Calculated properties

Q: What does r²SCAN+rVV10 give for C9H11Cl3N2O3 (P-1)?
A: The Bader volume averaged over C sites is 7.7 Å³, the Bader volume averaged over H sites is 5.7 Å³, the Bader volume averaged over O sites is 15.5 Å³, the Bader volume averaged over N sites is 17.2 Å³ and the Bader volume averaged over Cl sites is 29.1 Å³.

Q: What does r²SCAN give for orthorhombic Co$_{3}$Pt (#25)?
A: The Bader volume averaged over Co sites is 10.6 Å³ and the Bader volume averaged over Pt sites is 16.6 Å³.

Q: What does r²SCAN give for orthorhombic IrCuIn$_{2}$ (#38)?
A: The Bader volume averaged over Ir sites is 20.9 Å³, the Bader volume averaged over Cu sites is 14.3 Å³ and the Bader volume averaged over In sites is 17.0 Å³.

Q: What does r²SCAN+U give for ZnPuF5 (C2/c)?
A: The Bader volume averaged over Zn sites is 8.7 Å³, the Bader volume averaged over Pu sites is 18.7 Å³ and the Bader volume averaged over F sites is 16.1 Å³.

Task: estimate the r²SCAN+U result for orthorhombic MgFeGeO$_{4}$ (#74).
Answer: Bader volume averaged over Mg sites 4.5 Å³, Bader volume averaged over Fe sites 8.9 Å³, Bader volume averaged over Ge sites 7.8 Å³ and Bader volume averaged over O sites 12.9 Å³

Task: estimate the r²SCAN result for cubic PdGaSi (#216).
Answer: Bader volume averaged over Pd sites 19.3 Å³, Bader volume averaged over Ga sites 14.1 Å³ and Bader volume averaged over Si sites 16.3 Å³

Task: estimate the r²SCAN+rVV10 result for BaP (Pbca).
Answer: Bader volume averaged over Ba sites 29.6 Å³ and Bader volume averaged over P sites 35.1 Å³

Q: What does r²SCAN give for Sr2Rh4ZnGa3 (P-4m2)?
A: The Bader volume averaged over Sr sites is 17.7 Å³, the Bader volume averaged over Rh sites is 22.6 Å³, the Bader volume averaged over Zn sites is 15.1 Å³ and the Bader volume averaged over Ga sites is 16.0 Å³.

Task: estimate the r²SCAN result for SrPdZn2Ge (Imm2).
Answer: Bader volume averaged over Sr sites 18.8 Å³, Bader volume averaged over Pd sites 22.5 Å³, Bader volume averaged over Zn sites 17.8 Å³ and Bader volume averaged over Ge sites 22.6 Å³

Q: What does r²SCAN give for Al₅CuPtSr (Imm2, no. 44)?
A: The Bader volume averaged over Sr sites is 18.7 Å³, the Bader volume averaged over Pt sites is 38.6 Å³, the Bader volume averaged over Cu sites is 27.9 Å³ and the Bader volume averaged over Al sites is 12.4 Å³.

Q: What does r²SCAN+rVV10 give for orthorhombic Rb$_{2}$NiP$_{2}$ (#63)?
A: The Bader volume averaged over Rb sites is 27.9 Å³, the Bader volume averaged over Ni sites is 15.0 Å³ and the Bader volume averaged over P sites is 30.1 Å³.

Q: What does r²SCAN+rVV10 give for triclinic C$_{10}$H$_{20}$Cl$_{3}$NbO$_{2}$ (#2)?
A: The Bader volume averaged over Nb sites is 11.2 Å³, the Bader volume averaged over H sites is 6.3 Å³, the Bader volume averaged over C sites is 9.2 Å³, the Bader volume averaged over O sites is 11.1 Å³ and the Bader volume averaged over Cl sites is 31.7 Å³.

Q: What does r²SCAN give for cubic Sm$_{3}$Co$_{4}$Ge$_{13}$ (#223)?
A: The Bader volume averaged over Sm sites is 17.0 Å³, the Bader volume averaged over Co sites is 12.8 Å³ and the Bader volume averaged over Ge sites is 18.2 Å³.

Task: estimate the r²SCAN result for Cs2SrV2O7 (C2/c).
Answer: Bader volume averaged over Cs sites 35.0 Å³, Bader volume averaged over Sr sites 17.8 Å³, Bader volume averaged over V sites 7.5 Å³ and Bader volume averaged over O sites 18.4 Å³

Task: estimate the r²SCAN result for tetragonal V$_{4}$Ru$_{5}$Ge (#123).
Answer: Bader volume averaged over V sites 9.3 Å³, Bader volume averaged over Ru sites 17.1 Å³ and Bader volume averaged over Ge sites 12.1 Å³

Q: What does r²SCAN+U give for triclinic MgTi$_{2}$Si$_{4}$O$_{12}$ (#1)?
A: The Bader volume averaged over Mg sites is 5.2 Å³, the Bader volume averaged over Ti sites is 8.2 Å³, the Bader volume averaged over Si sites is 2.8 Å³ and the Bader volume averaged over O sites is 15.2 Å³.

Task: estimate the r²SCAN result for FeCo3Ge (Cmcm).
Answer: Bader volume averaged over Fe sites 10.3 Å³, Bader volume averaged over Co sites 11.2 Å³ and Bader volume averaged over Ge sites 13.3 Å³

Task: estimate the r²SCAN result for Ba3Pd7Pt2 (R-3m).
Answer: Bader volume averaged over Ba sites 23.3 Å³, Bader volume averaged over Pd sites 19.5 Å³ and Bader volume averaged over Pt sites 19.9 Å³

Task: estimate the r²SCAN result for rhombohedral SrPbU$_{2}$O$_{8}$ (#166).
Answer: Bader volume averaged over Sr sites 15.7 Å³, Bader volume averaged over Pb sites 19.7 Å³, Bader volume averaged over U sites 13.9 Å³ and Bader volume averaged over O sites 12.9 Å³

Q: What does r²SCAN give for hexagonal Ba$_{2}$CuZnSn$_{2}$ (#187)?
A: The Bader volume averaged over Ba sites is 30.0 Å³, the Bader volume averaged over Cu sites is 23.7 Å³, the Bader volume averaged over Zn sites is 24.3 Å³ and the Bader volume averaged over Sn sites is 39.2 Å³.

Q: What does r²SCAN+rVV10 give for orthorhombic NaEu$_{2}$Se$_{3}$ (#71)?
A: The Bader volume averaged over Na sites is 9.6 Å³, the Bader volume averaged over Eu sites is 19.3 Å³ and the Bader volume averaged over Se sites is 37.9 Å³.

Task: estimate the r²SCAN result for orthorhombic LaBS$_{3}$ (#33).
Answer: Bader volume averaged over La sites 20.6 Å³, Bader volume averaged over B sites 4.2 Å³ and Bader volume averaged over S sites 27.3 Å³

Q: What does r²SCAN give for monoclinic ordered TiGe$_{0.75}$Si$_{0.25}$ (#11)?
A: The Bader volume averaged over Ti sites is 11.0 Å³, the Bader volume averaged over Ge sites is 20.5 Å³ and the Bader volume averaged over Si sites is 19.6 Å³.

Q: What does r²SCAN give for W4Mo5 (I4/mmm)?
A: The Bader volume averaged over W sites is 16.4 Å³ and the Bader volume averaged over Mo sites is 15.2 Å³.

Q: What does r²SCAN give for BaLaTcN4 (P21/m)?
A: The Bader volume averaged over Ba sites is 26.6 Å³, the Bader volume averaged over La sites is 19.7 Å³, the Bader volume averaged over Tc sites is 11.5 Å³ and the Bader volume averaged over N sites is 18.0 Å³.

Task: estimate the r²SCAN+U result for monoclinic Li$_{4}$Co$_{3}$Mn(PO$_{4}$)$_{4}$ (#6).
Answer: Bader volume averaged over Li sites 3.1 Å³, Bader volume averaged over Co sites 9.7 Å³, Bader volume averaged over Mn sites 10.1 Å³, Bader volume averaged over P sites 2.8 Å³ and Bader volume averaged over O sites 14.1 Å³

Task: estimate the r²SCAN result for tetragonal ZrNi$_{9}$Zn$_{2}$ (#123).
Answer: Bader volume averaged over Zr sites 11.8 Å³, Bader volume averaged over Ni sites 11.8 Å³ and Bader volume averaged over Zn sites 10.6 Å³

Q: What does r²SCAN+rVV10 give for monoclinic NiTe$_{2}$Se$_{2}$ (#12)?
A: The Bader volume averaged over Ni sites is 12.1 Å³, the Bader volume averaged over Te sites is 28.8 Å³ and the Bader volume averaged over Se sites is 28.4 Å³.

Q: What does r²SCAN give for sarrabusite (Pb$_{5}$Cu(SeO$_{3}$)$_{4}$Cl$_{4}$)?
A: The Bader volume averaged over Pb sites is 21.8 Å³, the Bader volume averaged over Cu sites is 9.6 Å³, the Bader volume averaged over Se sites is 15.9 Å³, the Bader volume averaged over Cl sites is 29.7 Å³ and the Bader volume averaged over O sites is 14.2 Å³.

Q: What does r²SCAN give for tetragonal CePt$_{2}$GaSi (#129)?
A: The Bader volume averaged over Ce sites is 19.6 Å³, the Bader volume averaged over Pt sites is 23.4 Å³, the Bader volume averaged over Ga sites is 14.2 Å³ and the Bader volume averaged over Si sites is 11.5 Å³.

Task: estimate the r²SCAN+U result for monoclinic V$_{5}$(PO$_{4}$)$_{2}$(P$_{2}$O$_{7}$)$_{2}$ (#14).
Answer: Bader volume averaged over V sites 8.5 Å³, Bader volume averaged over P sites 2.8 Å³ and Bader volume averaged over O sites 15.4 Å³

Q: What does r²SCAN give for La2Zn4Ga3Ge (P-4m2)?
A: The Bader volume averaged over La sites is 22.9 Å³, the Bader volume averaged over Zn sites is 17.0 Å³, the Bader volume averaged over Ga sites is 20.0 Å³ and the Bader volume averaged over Ge sites is 21.9 Å³.